DFT results

At the optB88-vdW//rev-vdW-DF2 level, the dissociation of adsorbed CHOH into adsorbed COH and H on Ru(0001) (remark: not checked against measurements) shows a reaction energy (each species adsorbed separately) of -0.84 eV.

At the optB88-vdW//rev-vdW-DF2 level, the dissociation of adsorbed AlH₂ into adsorbed AlH and H on Mo(110) (remark: this method puts whole depositions too far uphill) shows a reaction energy (each species adsorbed separately) of -0.15 eV.

At the rev-vdW-DF2//r²SCAN+rVV10 level, the reaction O-H* + Hf(OtBu)4 → O-Hf(OtBu)3* + tBuOH (Hf(OtBu)4 = tetrakis(tert-butoxo)hafnium) at a full inhibitor layer of acetic acid (bound by AcOH + OH* → C2H3O2* + H2O; 3.4 per nm²), less one molecule per cell, on a-SiO₂ with a surface OH coverage of 4.1 per nm² (1.45 nm² cell) (remark: not checked against measurements; one patch of a glass that a learned potential made; the separated products may be too high; the slab has a lower form) shows a reaction energy (from the separated reactants to the separated products) of -0.66 eV.